{"compound": "TaWS4", "space_group": "Cm, no. 8", "system": "two-dimensional crystal, 2-layer", "method": "rVV10", "work function [eV]": 5.9}
{"compound": "PtCuSn2", "space_group": "P-3m1", "system": "(11-20) surface, 8.2 Å film", "method": "PBEsol", "work function [eV]": 4.6}
{"compound": "TiWAl6", "space_group": "C2/m, no. 12", "method": "r2SCAN", "lattice constant a [Å]": 9.206, "lattice constant b [Å]": 3.778, "lattice constant c [Å]": 7.628}
{"compound": "GaBAsSb", "space_group": "R3m", "system": "(11-20) surface, 5.7 Å film", "method": "PET-OMAD-S (machine-learned potential)", "surface energy [J/m2]": 0.8}
{"compound": "Sn2PtS3Se3", "space_group": "Cm", "system": "sheet, 2 layers", "method": "PBE", "remark": "doubtful", "ionization energy [eV]": 5.7}
{"compound": "Cu (311) surface", "space_group": "Fm-3m, no. 225", "system": "slab thickness = 7.5 Å", "method": "PBE", "density of states within about 0.2 eV of the Fermi level [states/eV per atom]": 0.294}
{"compound": "HfTiO4", "space_group": "P21/m", "system": "neutral H interstitial, 24-atom cell, from the pure elements", "method": "PBE", "formation energy [eV]": 1.5}
{"compound": "SiGe2N4", "space_group": "I-42d", "method": "PBE", "volume [Å³/atom]": 11}
{"compound": "SnGeO4", "space_group": "P-421m", "system": "(100) surface, 6.9 Å film", "method": "r2SCAN", "calculated smallest direct gap [eV]": 2.292}
{"compound": "InGa2As2Sb", "space_group": "P3m1, no. 156", "system": "Te on the As site (Te(As)) (next to 1 Ga and 3 In), doped with 25% tellurium", "method": "SCAN", "density of states within about 0.4 eV of the Fermi level [states/eV per atom]": 0.255}
{"compound": "β-TeO2", "space_group": "Pbca, no. 61", "system": "two-dimensional crystal, 1-layer", "method": "r2SCAN", "remark": "doubtful: it includes the strain energy of another functional's geometry", "formation energy [eV/atom]": -1.1}
{"compound": "θ-Al2O3 (100) surface", "space_group": "C2/m, no. 12", "system": "slab thickness = 11.6 Å", "method": "HSE06+D3(BJ)", "ionization energy [eV]": 8.2}
{"compound": "Al2In2GaP5", "space_group": "Pm, no. 6", "method": "PBE", "formation energy [eV/atom]": -0.4}
{"compound": "CoCu (11-20) surface", "space_group": "R-3m, no. 166", "system": "slab thickness = 6.2 Å", "method": "PBE", "density of states within about 0.2 eV of the Fermi level [states/eV per atom]": 1.030, "spin polarisation near the Fermi level [%]": -63.92, "largest spin moment on one atom [μB]": 1.852}
{"compound": "laitakarite (Bi4Se3)", "space_group": "R-3m", "system": "Te substituting for Se (6-fold site), under +0.8% of biaxial strain in the (0001) plane, 1 in 12", "method": "PBE+D3(BJ)", "calculated gap between filled and empty levels [eV]": 0.073}
{"compound": "HfSnSe4", "space_group": "P2/m, no. 10", "method": "r²SCAN+D3(BJ)", "lattice constant a [Å]": 6.195, "lattice constant b [Å]": 3.776, "lattice constant c [Å]": 6.644, "density [g/cm³]": 6.552, "mean distance to the nearest neighbour [Å]": 2.675, "β of the conventional cell [°]": 91.52}